WC predicts that a neutral Y-site vacancy (site 1 of 3) in monoclinic Y2Se3 (yttrium sesquiselenide) (space group C2/m) (supercell size: 30 atoms, chemical potential limit: Se-rich) (remark: doubtful: it includes the strain energy of another functional's geometry) has an E_f of 3.32 eV.